Calculated properties

| compound | symmetry | system | functional | calculated band gap [eV] | lab value |
|---|---|---|---|---|---|
| Sn2ZnO3 | Pmmn | sheet, 1 layer | rVV10 | 2.63 | - |
| monoclinic lutetium oxide (100) surface | C2/m | 4.5 Å thin film | DFT-r2SCAN | 3.24 | bulk Lu2O3 (Ia-3): band gap 5.5 eV |